Simulation summary

[TASK] near-interfacial V_O defect containing 2 added H atoms, a-HfO2 on a-InGaZn4O7, 1.8 Å into the amorphous InGaZn4O7 from interface 1 (remark: one site in one model; shallow levels aren't counted; the passivant doesn't stay bonded at the defect; its depth differs with its charge): thermodynamically stable charge state with E_F at the valence band maximum of amorphous InGaZn4O7 = 4 e, q(E_F = E_CBM), a-InGaZn4O7 = 2 e
[TASK] N-decorated O vacancy near the interface of amorphous Al2O3 on amorphous InGaZn4O7, 0.7 Å into the amorphous Al2O3 from interface 1 (remark: one site in one model; shallow levels aren't counted): thermodynamically stable charge state with E_F at the valence band maximum of amorphous InGaZn4O7 = 0.00 e, q(E_F = E_CBM), a-InGaZn4O7 = -1 e